formula  symmetry  functional  formation energy [eV per atom]
BeCd3SeTe3  Amm2  MACE-MPA-0 (machine-learned potential)  -0.5
Mg2CdTeO6  #146  SevenNet-l3i5+D3(BJ) (machine-learned potential)  -1.9